Computed values

tetragonal InGaAs$_2$ (001) [zincblende (100)]/cubic GaAs (100) heterointerface, lattice match 2 | r2SCAN+rVV10 (remark: not checked against measurements) | valence-band edge of the film above that of the substrate: 0.10 eV | conduction-band edge of the film above that of the substrate: -0.58 eV